With ωB97M(2)//PBE0-D3(BJ), we obtain for the gas-phase reaction Hf(iPr)(NMe2)3 → HfH(NMe2)3 + propene (remark: not checked against measurements) a single-step enthalpy barrier at 298 K of 136.8 kJ mol⁻¹.
With r²SCAN-D4//PBE0-D3(BJ), we obtain for the gas-phase reaction ScCp3 + HF → ScCp2F + CpH (remark: not checked against measurements; the reactants first form a complex; the barrier from the reactants' complex may be much higher) a HTS − ΣH(separated reactants) at 298 K, one step of -70.7 kJ mol⁻¹.
With ωB97M-V//ωB97X-D3(BJ) (ωB97X-V for some structures), we obtain for the gas-phase oxidative addition Ru(cymene) + NH3 → RuH(cymene)(NH2) (cymene: p-cymene) (remark: this method missed its lab check on activation energies) an enthalpic barrier at 298 K from infinitely separated reactants along the triplet reaction path of 13.9 kJ mol⁻¹.
Calculations on the gas-phase reaction SiCl4 + H2O → SiCl3OH + HCl with ωB97M-V//ωB97X-D3(BJ) (remark: this method missed its lab check on activation energies) yield a H(TS) − H(separated reactants) at 298 K on the singlet (S = 0) surface of 85.4 kJ mol⁻¹.